Within PET-MAD-S 1.6 (machine-learned potential), CsRbPb2Sn2O7 (space group P3) (+1% uniaxial strain along [1-100]) is found to have a volume of 22.1 Å³/atom.

Within DFT-PBEsol, MnFeCo₃Ni₃ (space group P-4m2) (at 12 GPa) is found to have a change in volume of -5.260 %.

PbZrO2Se (space group P4/mmm) (at 2.5 GPa) was studied in optB88-vdW, where its mean electron mass equals 0.13 m_e.

YInN₂ (space group P-3m1) was studied in GW (G0W0@PBE), where its calculated band gap equals 1.30 eV.